DFT results

Crystal	Symmetry	Case	experiment	Method	Result
C3H5N9	P-1, no. 2	-3% biaxial strain in the (001) plane	-	HSEsol	theoretical electronic band gap 4.60 eV
Cd1 Mg1 Se1 Te1	R3m, no. 160	-	-	DFT (PBEsol)	c13 28.72 GPa; c33 66.03 GPa; c44 11.68 GPa; Poisson's ratio (Voigt–Reuss–Hill average) 0.353; speed of sound (longitudinal, polycrystalline) 3.604 km s⁻¹; transverse elastic wave velocity in the polycrystal 1.717 km s⁻¹
As1 Ca2 Cs2 P1	P4mm, no. 99	-	-	DFT (PBEsol)	conduction-band effective mass 0.51 m_0
Cu2 Ni1 Ru5	R-3m, no. 166	-	-	PBEsol+DMFT	highest long-lived on-site d-electron moment in the paramagnetic (PM) phase 0.522 Bohr magnetons; maximum short-time (τ = 0) d-shell moment 1.673 Bohr magnetons; quasiparticle mass renormalization 1.413
tin diselenide (SnSe2)	P6_3/mmc, no. 194	-	SnSe2 (P-3m1): formation enthalpy -124.7 kJ/mol (298 K)	rev-vdW-DF2	enthalpy of formation -0.15 eV/atom
Mg1 Ru4 Ti3	R-3m, no. 166	-	-	rMS-RPBEl	theoretical electronic band gap 0.00 eV
Cl2 H1 Y1	P6_3/mmc, no. 194	+1% uniaxial strain along [1-100], other dimensions held	-	GLLB-SC	conduction-band effective mass 1.46 m_0
Ba1 Na1 P1	F-43m, no. 216	-	-	WC	median photon energy of the optical transitions 3.489 eV